BiCsMg₂Te [I4mm] was studied in HSE06, where its theoretical minimum vertical gap between the valence and conduction bands equals 2.05 eV.
Within HSE06, Ge₂Hg₂O₅ [C2] is found to have a theoretical minimum vertical gap between the valence and conduction bands of 4.35 eV, a crystal density of 5.89 g/cm³ and a formation energy with respect to competing phases of 8 meV/atom.
Within r2SCAN+rVV10, AgBaLuSe₃ [Cmcm] is found to have a theoretical minimum vertical gap between the valence and conduction bands of 1.89 eV.
Within HSE06, BiKO₆Ti₂ [R3] is found to have a theoretical minimum vertical gap between the valence and conduction bands of 4.14 eV. Experiment gives K0.5Bi0.5TiO3 (alloy, P4mm) an optical gap of 3.01 eV (ceramic, direct, (αhν)^2 plot, UV-visible Tauc plot).